Simulation summary

Calculations on alpha-GaN (+2% equibiaxial strain in (10-10)) with GAM yield an energy difference ΔE with respect to the unstrained lattice of 9.468 meV atom⁻¹ and a mean in-plane stress σ_∥ (positive = tensile) of 6.340 GPa.
Calculations on chalcopyrite AgAlS2 (-1% uniaxial deformation along [001]) with r²SCAN yield an energy difference ΔE with respect to the unstrained lattice of 0.221 meV atom⁻¹ and a uniaxial stress (tension positive) of -0.336 GPa.